First-principles data

Within LDA, α-GeSe (space group Pnma, no. 62) (+1.5% [001] uniaxial strain, lateral dimensions fixed) (remark: doubtful: it relaxed to a cell whose proportions differ from the given one's by over 8%) is found to have an effective mass of electrons of 0.17 m_e.

Cd2Zn3S3Se2 (space group R3m) (+0.8% biaxial strain in the (0001) plane) was studied in LDA, where its effective mass of electrons equals 0.11 m_e.

In2GeSnO7 (space group Cm, no. 8) was studied in PBE, where its effective mass of electrons equals 0.23 m_e.

Ga4TeSe2S (space group R3m, no. 160) ((0001) biaxial strain, ε = +1.2%) was studied in PBE+D3(BJ), where its effective mass of electrons equals 0.10 m_e.

GeZrSi2O8 (space group Amm2, no. 38) (at a pressure of 1.5 GPa) was studied in PBE, where its effective mass of electrons equals 0.37 m_e.

the indium aluminum nitride InAl5N6 (space group P3m1, no. 156) (in the InGa5N6 lattice) was studied in LDA, where its effective mass of electrons equals 0.31 m_e.

ordered AlSb0.25As0.75 (space group P-43m, no. 215) (uniaxial strain ε = -3% along [001]) was studied in PBEsol+D3(BJ), where its effective mass of electrons equals 0.17 m_e.

Within PBEsol, NaCuH2Se2 (space group C2) is found to have an effective mass of electrons of 0.41 m_e.